Crystal, Symmetry, System, Theory, Remark, Resistivity from phonons at 300 K (in the basal plane) [μΩ cm], Resistivity from phonons at 300 K (along c) [μΩ cm], Electron-phonon coupling constant λ, Electrons' mean free path at 300 K [nm]
trigonal V₆Sn₂O, "P3̄m1, no. 164", -, r2SCAN meta-GGA, -, 98.99, 51.70, 0.487, 3.090
tetragonal Ba₂AgCu, "P4/mmm, no. 123", -, r2SCAN meta-GGA, -, 35.31, 42.19, 0.693, 3.799
trigonal SrLaCu₂As₂, "P3̄m1, no. 164", on the lattice of SrLaPt2As2, r2SCAN meta-GGA, -, 69.13, 573.1, 0.467, 3.426
TiHf2CN2, I4mm, on the lattice of TiNb2CN2, DFT (PBEsol), -, 16.27, 16.99, 0.556, 6.385
rhombohedral YScSe₂, "R3m, no. 160", -, DFT (PBEsol), doubtful, 37.25, 76.32, 0.162, 10.50
trigonal VWN, "P31m, no. 157", -, r2SCAN meta-GGA, -, 69.13, 48.90, 0.840, 2.050
tetragonal Hf₄RhCu, "P4/mmm, no. 123", -, r2SCAN meta-GGA, -, 20.38, 49.28, 0.310, 6.722
tetragonal ScAu₂Sn, "P4/mmm, no. 123", -, r2SCAN meta-GGA, -, 30.24, 13.11, 0.672, 4.754